Cs3RbRhO4 [Cm]
functional: M06-SX
remark: doubtful: it includes the strain energy of another functional's geometry
E_mix (ref. Cs4RhO4 and Rb4RhO4, both C2/m): 3.326 meV atom⁻¹